Computed values

| Crystal | Case | Method | Remark | Result |
|---|---|---|---|---|
| α-cristobalite SiO2(101) with 4.9 single silanols per nm² | N atom (in C10H26HfN3; bonded to H, C and Hf; accepting an H bond from O) of the adsorbed product of the step O-Hf(NEt2)3* → O-Hf(NHEt)(NEt2)2* + CH2=CH2 (earlier: Hf(NEt2)4 binds at O-H and loses NEt2 as HNEt2), coverage 0.61 per nm² | r2SCAN ΔSCF on r2SCAN+rVV10 geometries | its lab check passed, but had no case like this; the product may have lower forms | core-level N 1s binding energy (from the vacuum level of the adsorbate-free surface, calibrated to one measured line) 403.08 eV |
| β-Si3N4(0001) with 6.0 NH2 and 6.0 NH per nm² | N atom (in C7H13N2Zr; bonded to 2 C and Zr; accepting an H bond from N) of the adsorbed product of the step N-Zr(C5H5)(NMe2)2* + NH3 → N-Zr(C5H5)(NH2)(NMe2)* + HNMe2 (earlier: ZrCp(NMe2)3 binds at N-H and loses NMe2 as HNMe2), coverage 0.67 per nm² | HSE06 ΔSCF on r2SCAN+rVV10 geometries | its lab check passed, but had no case like this; the product may have lower forms | core-level N 1s binding energy (from the vacuum level of the adsorbate-free surface, calibrated to one measured line) 401.77 eV; core-level N 1s binding-energy shift (relative to the substrate's own line) 1.33 eV |